Calculated properties

Crystal & Space group & System & Theory & Calculated electronic band gap [eV] \\
\hline
HfI$_{6}$Ru & P$\bar{3}$1m, trigonal & (0001)-plane biaxial strain: +1.5%, cell clamped out of plane & HSE06+D3 & 2.41 \\
HfO$_{8}$Si$_{2}$Ti & C222, orthorhombic & under uniaxial strain of -2.25% in the [010] direction & HLE17 & 2.24 \\
KLuPo$_{2}$ & P6$_{3}$/mmc, hexagonal & - & PBEsol & 0.98 \\
Ga$_{2}$SSe$_{2}$ & Cm, monoclinic & - & evGW0@r²SCAN & 2.14 \\